Calculations on the thermal AB cycle for Ir ALD on Ir(211) (A: (MeCp)Ir(chd), B: NH3) (doses: 10 Pa for 2 s then 100 Pa for 10 s, with 5 s purges, chd: 1,3-cyclohexadiene) with a mean-field microkinetic model on rev-vdW-DF2 (worse than guessing on published processes) (remark: this model missed its lab check; every site acts as a step edge in the model; the precursor already loosens a ligand as it lands; the model has no sink for the precursor's carbon, so any that stays limits growth; by-products leave only because the model's crowding weakens their binding; self-limited growth; growth that counts as self-limited may still rise with the dose) yield a net per-cycle Ir growth at 400 °C of 11 atoms/nm².